Calculated properties

| Formula | Space group | System | Method | Remark | Result |
|---|---|---|---|---|---|
| zinc-blende AlP | F-43m | Ir on Al's site | DD-RSH-CAM | - | highest stable charge 2 e; lowest stable charge -1 e |
| near-interface V_O in a Hf₀.₅Zr₀.₅O₂/SiO₂/Si(001) heterostructure | - | 1.1 Å into the amorphous Hf0.5Zr0.5O2 from interface 2, the first interface of SiO2 with Hf0.5Zr0.5O2, at a site bonded to 1 Hf + 2 Zr | r²SCAN | one site in one model; shallow levels aren't counted; a lower structure may be missing | stable charge with the Fermi level at the VBM of Si 2 e; stable charge with the Fermi level at the CBM of Si 0.00 e |